{"compound": "IrF6* on Si-precovered Ir(111), 7.8 Si nm⁻²", "system": "1.03 nm² cell", "method": "r2SCAN+rVV10//rev-vdW-DF2", "remark": "the same calculation in rev-vdW-DF2 missed its lab check on clean surfaces; the surface itself rearranges; an adsorbed state may be short-lived; it may split as it lands; it binds differently on the clean surface", "change in adsorption energy from the clean surface (positive if weaker) [eV]": -2.22}
{"compound": "oxygen adatom on C6H6-precovered molybdenum (110) (1.7 × 10¹⁴ C6H6 per cm²)", "system": "1.75 nm² cell", "method": "RPBE//rev-vdW-DF2", "remark": "the same calculation in rev-vdW-DF2 missed its lab check on clean surfaces; the clean surface's cell may differ in width", "change in adsorption energy from the clean surface (positive if weaker) [eV]": -0.01}
{"compound": "H adatom on the Rh(111) surface with an initial H areal density of 5.1 nm⁻²", "system": "1.57 nm² cell", "method": "RPBE//rev-vdW-DF2", "remark": "the same calculation in rev-vdW-DF2 missed its lab check on clean surfaces; the clean surface's cell may differ in width", "change in adsorption energy from the clean surface (positive if weaker) [eV]": 0.03}
{"compound": "COOH adsorbed on the Ru(0001) surface with 1.9 preadsorbed Cp ligands per nm²", "system": "1.59 nm² cell", "method": "RPBE//rev-vdW-DF2", "remark": "the same calculation in rev-vdW-DF2 missed its lab check on clean surfaces; the clean surface's cell may differ in width", "change in adsorption energy from the clean surface (positive if weaker) [eV]": 0.07}
{"compound": "SiH3SiH2SiH2 on Si-precovered (16.1 nm⁻²), Si-terminated CoSi2(111)", "system": "1.12 nm² cell", "method": "rev-vdW-DF2", "remark": "this method missed its lab check on clean surfaces; a pose with a barely broken bond is lower; an adsorbed state may be short-lived", "change in adsorption energy from the clean surface (positive if weaker) [eV]": 0.17}
{"compound": "AlCl3 adsorbed on Al-terminated RuAl(100) precovered with 3.1 (Cp) per nm²", "system": "1.61 nm² cell", "method": "rev-vdW-DF2", "remark": "this method missed its lab check on clean surfaces; an adsorbed state may be short-lived; the clean surface's cell may differ in width; it binds differently on the clean surface", "change in adsorption energy from the clean surface (positive if weaker) [eV]": 1.31}
{"compound": "AlH(CH3) on the Al/Ni-terminated (110) surface of NiAl at an initial CO coverage of 8.5 nm⁻²", "system": "0.94 nm² cell", "method": "r2SCAN+rVV10//rev-vdW-DF2", "remark": "the same calculation in rev-vdW-DF2 missed its lab check on clean surfaces; the layer rearranges into a higher form than its reference, and a lower one may exist; it binds differently on the clean surface", "change in adsorption energy from the clean surface (positive if weaker) [eV]": 0.89}
{"compound": "SiCl4 adsorbed on Si-terminated NiSi2(111) precovered with 2.6 Me-amd per nm²", "system": "1.54 nm² cell, Me-amd: N,N'-dimethylacetamidinate", "method": "optB88-vdW//rev-vdW-DF2", "remark": "the same calculation in rev-vdW-DF2 missed its lab check on clean surfaces; the clean surface's cell may differ in width", "change in adsorption energy from the clean surface (positive if weaker) [eV]": -0.11}